Computed values

[r2SCAN] orthorhombic BaSrAl4S8 (C222): mean atomic volume = 24.7 Å³/atom
[HSE12s] Nb2Cu3Al (P63/mmc), (10-10) surface, 8.5 Å film: calculated Eg = 0.00 eV
[r2SCAN+SOC] CdZnSeTe (I212121), Sb substituting for Zn, 1 in 8 (remark: doubtful: it includes the strain energy of another functional's geometry): substitutional energy = 2.97 eV
[HISS] Fr2HgF2Cl2 (I4/mmm), (100) surface, 7.4 Å film: E_vac − E_CBM = 2.59 eV